According to vdW-DF-cx, Li2AgCu2 (I4/mmm) has a density of states within about 0.4 eV of the Fermi level of 0.288 states/eV per atom.

According to M08-HX, Cd4Hg2STe5 (P3m1, no. 156) (+2% (0001) biaxial strain) has a calculated smallest direct gap of 2.563 eV.